Computed values

Within ωB97X-D3(BJ), an intermediate of the gas-phase ligand exchange NiCp(NO) + AlCl3 → NiCl(NO) + AlCpCl2 (singlet, with both the old and the new bonds) (remark: spin-contaminated) is found to have a Ni–C distance (bond broken in the reaction) of 2.34 Å, a MBO(Ni–C) for the bond broken during the reaction of 0.49, an Al–Cl distance (bond broken in the reaction) of 2.19 Å, a MBO(Al–Cl) for the bond broken during the reaction of 0.81, a d(Ni–Cl) for the bond formed by the reaction of 2.37 Å and a Mayer bond order of the new Ni–Cl bond made by the reaction of 0.44.